Simulation summary

* Br6 Cs2 Li1 Tl1 (No. 225): r2SCAN+rVV10 shifted to the HSE06 gap long-wavelength refractive index 2.00, ε<sub>∞</sub> 3.99, refractive index at a wavelength of 589 nm 2.26, direct-transition absorption onset at α = 1 × 10⁴ cm⁻¹ 1.97 eV, calculated onset–gap separation (E<sub>onset</sub> − E<sub>gap</sub>) 0.36 eV, direct-transition absorption onset at α = 10 × 10⁴ cm⁻¹ 2.73 eV